{"compound": "InGaZnO4 (amorphous)", "system": "O atom (bonded to 2 In and 1 Ga at 1.84 to 2.12 Å), defect-free, quenched sample 6", "method": "r2SCAN with semicore states", "remark": "such values missed their lab check; a learned potential made the glass", "¹⁷O QCC (C_Q) [MHz]": 4.24}